Task: estimate the HSE06+D3 result for AuPS₂ [Cm, no. 8].
Answer: theoretical smallest direct gap 1.265 eV

Q: What does r²SCAN give for Be₃HgTe₄ [P4̄3m, no. 215] (+3% biaxial strain in the (110) plane)?
A: The volume is 26.7 Å³/atom.

Task: estimate the r²SCAN result for half-Heusler ZrCoBi (+2% uniaxial strain along [110], other dimensions held).
Answer: mean distance to the nearest neighbour 2.677 Å, shortest distance from Zr to its first shell of neighbours 2.673 Å and longest distance from Zr to its first shell of neighbours 2.718 Å

Q: What does r²SCAN give for Sr₂Zn₂OSe₂F₂ [I4/mmm, no. 139]?
A: The mean electron effective mass is 0.36 m_e.

Measurements on Al0.8Ga0.2Sb (alloy, F-43m) find a band gap of 1.49 eV (300 K, cast ingot, p-type 8.6e17 to 2.8e18 cm-3, optical).
Q: What does AM05 give for GaAl₄Sb₅ [Cm, no. 8]?
A: The theoretical band gap is 0.97 eV.

Q: What does LDA give for In₃Ga₃As₂Bi₄ [Pmm2, no. 25] (remark: doubtful: it includes the strain energy of another functional's geometry)?
A: The formation energy is -0.01 eV/atom.

Task: estimate the r²SCAN result for MoP₂ (molybdenum diphosphide) [C2/m, no. 12].
Answer: formation energy -0.52 eV/atom

Q: What does r2SCAN+rVV10 give for SnGeO₂ [Pc, no. 7]?
A: The volume is 17.3 Å³/atom.

Task: estimate the r²SCAN result for Na₂ScO₆I [R3̄, no. 148].
Answer: formation energy -1.84 eV/atom

In the lab, unstrained CdS (wurtzite, P63mc) shows a band gap of 2.42 eV (at Γ).
Task: estimate the PBEsol result for rock-salt cadmium sulfide [Fm3̄m, no. 225] (+1% biaxial strain in the (110) plane, other dimensions held) (remark: doubtful: the gap is so narrow that the bands may be crossed or inverted).
Answer: theoretical smallest direct gap 1.615 eV

Task: estimate the rev-vdW-DF2 result for 1T-tantalum ditelluride [P3̄m1, no. 164].
Answer: lowest optical phonon at the zone centre (negative if imaginary) 111.5 cm⁻¹

Q: What does HSEsol give for NiGeO₃ [R3̄, no. 148]?
A: The volume is 9.3 Å³/atom.

Q: What does PBEsol give for KNa2Au3P2 [R-3m] (+3% shear strain between [1-100] and [0001]) (remark: without LO-TO splitting)?
A: The highest zone-center phonon frequency is 357 cm-1.

Q: What does r²SCAN give for Ga₂AsSb [P3m1, no. 156] (at 8 GPa)?
A: The volume is 23.2 Å³/atom.

Q: What does r²SCAN give for ZnGa₂SiAs₄ [I4̄2m, no. 121] (+1% biaxial strain in the (100) plane) (remark: without LO-TO splitting)?
A: The highest zone-center phonon frequency is 380 cm-1.

Task: estimate the MACE-MPA-0 (machine-learned potential) result for WRu2Cu [Fm-3m].
Answer: bulk modulus 311 GPa